Calculated properties

We ran SevenNet-l3i5 (machine-learned potential) on a neutral Ge-on-Se antisite in Ge4S2TeSe in Pm (32-atom cell, from the pure elements) (remark: doubtful: it includes the strain energy of another functional's geometry) and found that its formation energy E_f is 1.57 eV.

We ran DFT (LDA) on NiTi3Si4 in Pmc2_1, no. 26 and found that its DOS within ~0.4 eV of EF is 0.561 states/eV per atom.

We ran DFT-PBEsol on MgZn5S6 in P31m and found that its volume is 19.8 A^3/atom.

We ran DFT (r2SCAN) on the (010) LiBO2 surface in P2_1/c, no. 14 (slab thickness = 10.9 Å) and found that its mean nearest-neighbour distance is 1.486 Å, its z_max − z_min of the slab's atomic positions is 8.959 Å and its shortest interatomic distance is 1.314 Å.

We ran DFT (r2SCAN) on a zirconium-for-hafnium substitution (Zr_{Hf}) (site 1 of 6) in Hf6CN3 in Pm, no. 6 (with 8.33% zirconium) and found that its lattice parameter a is 5.582 Å, its lattice constant b is 3.224 Å, its cell length c is 8.021 Å, its ⟨d⟩ from the doped site to its 3 NNs is 2.320 Å and its atomic volume change ΔΩ/Ω0 is 0.462 %.

We ran DFT-PBEsol on a neutral scandium-on-gallium antisite defect (Sc_{Ga}) in ordered Sc0.5Ga0.5N in R-3m, no. 166 (28-atom simulation cell) and found that its calculated max. energy gap near EF is 1.094 eV and its calculated highest occupied to lowest unoccupied eigenvalue gap is 1.094 eV.

We ran DFT (r2SCAN) on a sheet of W2MoS6 and found that its ionisation energy is 5.98 eV.

When a carbon-for-phosphorus substitution (C_{P}) in CuNa2P in Cmcm, no. 63 (substitution level 1/8) is calculated with AM05 (remark: doubtful: the moment doesn't fit the electron count, so bands are partly filled on this k-mesh), the calculated max. energy gap near EF is 0.346 eV and the calculated highest occupied to lowest unoccupied eigenvalue gap is 0.000 eV.